First-principles data

Q: What does HSE06+SOC give for the junction between AlSb and GaSb (substrate: InAs(001))?
A: The electron barrier from the first layer into the second is -0.363 eV, the hole barrier from the first layer into the second is -0.446 eV, the computed first layer's gap is 1.42 eV and the computed second layer's gap is 0.610 eV.
In the lab, the interface of GaSb with AlSb shows a conduction band offset of 0.51 eV (in size, (100) face, AlSb on GaSb(100), photoemission) and a valence band offset of 0.4 eV (in size, superlattice, photoemission).

Task: estimate the HSE06+SOC result for the junction between InxGa1−xP (x = 0.5625) and InxGa1−xP (x = 0.5) (substrate: GaAs(110)).
Answer: electron barrier from the first layer into the second 0.0580 eV, hole barrier from the first layer into the second 0.0368 eV, computed first layer's gap 1.85 eV and computed second layer's gap 1.95 eV

Task: estimate the HSE06+SOC result for the junction between AlxGa1−xAs (x = 0.875) and GaAs1−xPx (x = 0.5) (substrate: GaAs(001)).
Answer: electron barrier from the first layer into the second 0.132 eV, hole barrier from the first layer into the second -0.362 eV, computed first layer's gap 1.96 eV and computed second layer's gap 1.73 eV

Task: estimate the HSE06+SOC result for the junction between In0.25Al0.625Ga0.125As and Al0.25Ga0.75As0.375P0.625 (substrate: GaAs(001)).
Answer: electron barrier from the first layer into the second -0.0955 eV, hole barrier from the first layer into the second 0.0828 eV, computed first layer's gap 1.79 eV and computed second layer's gap 1.78 eV

Q: What does HSE06+SOC give for the junction between In0.25Al0.1875Ga0.5625As and Al0.5Ga0.5As0.75Sb0.25 (substrate: GaAs(001))?
A: The electron barrier from the first layer into the second is 0.335 eV, the hole barrier from the first layer into the second is -0.156 eV, the computed first layer's gap is 1.26 eV and the computed second layer's gap is 1.44 eV.

Task: estimate the HSE06+SOC result for GaAs0.5Sb0.5/Al0.875Ga0.125As0.25Sb0.75 on AlAs0.4375Sb0.5625(001).
Answer: electron barrier from the first layer into the second 0.538 eV, hole barrier from the first layer into the second 0.205 eV, computed first layer's gap 0.622 eV and computed second layer's gap 1.37 eV

Task: estimate the HSE06+SOC result for Ge/AlAs0.875P0.125 on Ge(110) (remark: this method failed a lab check: barrier for electrons).
Answer: electron barrier from the first layer into the second -0.0393 eV

Task: estimate the HSE06+SOC result for In0.75Al0.25P/In0.3125Al0.6875As on In0.1875Ga0.8125As(001).
Answer: electron barrier from the first layer into the second 0.172 eV, hole barrier from the first layer into the second -0.272 eV, computed first layer's gap 1.98 eV and computed second layer's gap 1.88 eV

Q: What does HSE06+SOC give for the junction between In0.125Al0.375Ga0.5N and InxGa1−xN (x = 0.1875) (substrate: GaN(0001))?
A: The electron barrier from the first layer into the second is -0.570 eV and the computed second layer's gap is 2.39 eV.

Q: What does HSE06+SOC give for the junction between AlAs1−xSbx (x = 0.9375) and InxAl1−xAs (x = 0.875) (substrate: AlSb(001))?
A: The electron barrier from the first layer into the second is -1.25 eV, the hole barrier from the first layer into the second is 0.125 eV, the computed first layer's gap is 1.47 eV and the computed second layer's gap is 0.349 eV.

Q: What does HSE06+SOC give for the junction between GaAs and AlP (substrate: GaAs0.5P0.5(001))?
A: The electron barrier from the first layer into the second is -0.468 eV, the hole barrier from the first layer into the second is 1.16 eV, the computed first layer's gap is 1.41 eV and the computed second layer's gap is 2.10 eV.

Task: estimate the HSE06+SOC result for the junction between Zn0.625Cd0.375S0.5625Se0.4375 and AlAs1−xPx (x = 0.0625) (substrate: GaAs(110)) (remark: this method failed a lab check: barrier for electrons).
Answer: electron barrier from the first layer into the second 0.454 eV

Task: estimate the HSE06+SOC result for In0.5625Al0.4375As0.25P0.75/In0.6875Al0.125Ga0.1875As0.5P0.5 on InP(001).
Answer: electron barrier from the first layer into the second -0.465 eV, hole barrier from the first layer into the second -0.206 eV, computed first layer's gap 1.84 eV and computed second layer's gap 1.17 eV

Q: What does HSE06+SOC give for Mg0.1875Zn0.8125O/Mg0.375Zn0.625O on GaN(0001)?
A: The electron barrier from the first layer into the second is 0.286 eV, the computed first layer's gap is 2.84 eV and the computed second layer's gap is 3.33 eV.

Q: What does HSE06+SOC give for the junction between Si0.21875Ge0.6875Sn0.09375 and Ge (substrate: Ge(001))?
A: The electron barrier from the first layer into the second is -0.0426 eV, the hole barrier from the first layer into the second is 0.00519 eV, the computed first layer's gap is 0.753 eV and the computed second layer's gap is 0.716 eV.

Q: What does HSE06+SOC give for the junction between AlN and InxAl1−xN (x = 0.0625) (substrate: Al0.5Ga0.5N(0001))?
A: The electron barrier from the first layer into the second is -0.438 eV, the computed first layer's gap is 5.36 eV and the computed second layer's gap is 4.93 eV.